Calculated properties

reaction CO* → C* + O* on Si-terminated ZrSi2(021) (axes c < a < b) | harmonic transition-state theory on RPBE//rev-vdW-DF2 | base-10 logarithm of the forward reaction rate constant in s⁻¹ at 200 °C: -0.7 | base-10 logarithm of the forward reaction rate constant in s⁻¹ at 300 °C: 1.5 | base-10 logarithm of the forward reaction rate constant in s⁻¹ at 400 °C: 3.0 | log10 of the reverse rate constant in s⁻¹ at 300 °C, per site at unit coverages: -10.0 | base-10 logarithm of the reactive sticking coefficient at 300 °C: -8.5
Si-N bond breaking by H2O (H₃PO₄-assisted, aqueous, Si3N4 cluster model Si(NH₂)₃-NHSi(OH)₃), 3 further explicit waters, etchant at 1 mol/L, an alternative to the lowest path found, associative path | ωB97M-V/SMD//B3LYP-D4 (remark: this method missed its lab check; ωB97M-V's Si-N barriers are far below those from measured etch rates) | free energy of activation ΔG_act (25 °C, max. rise from reactants or any prior minimum): 86.9 kJ/mol
SiO₂-on-silicon system with (001) substrate orientation, Si atom (bonded to 3 O at 1.61 to 1.62 Å and 1 B at 2.09 Å; bonded to the added B; 0.3 Å into the Si from the interface) at a Si dangling bond (backed by three Si, a model of the Pb1 centre) with B in place of the Si (charge 0; 1.1 Å into the Si from the interface) in a stack | r²SCAN ΔSCF on HSE06 geometries (remark: atoms' shifts narrowly missed their lab check; one small model of the interface; the frozen core made Si's shifts 12% too large in test molecules) | Si 2p CLS vs. the same atom with the defect absent: -0.12 eV
amorphous GeSe, reaction Ge-Ge + H2 → Ge-H + H-Ge of one molecule with one Ge-Ge bond, at one 2.72 Å bond picked as typical, with the attacked Ge bonded to 2 Se and 1 Ge, and the leaving Ge to 2 Se and 2 Ge at angles of 114°, 115° and 127° to the bond, at the transition state | r²SCAN+rVV10 (remark: a learned potential made the glass) | ν_imag (rest of the glass frozen): 361 cm-1 | separation between the attacked Ge and the departing Ge: 3.61 Å | distance from the molecule-derived attacking H to the attacked Ge site: 1.82 Å | d(H_attacking–H_transferred): 1.05 Å | separation between the departing germanium and the hydrogen being transferred: 1.69 Å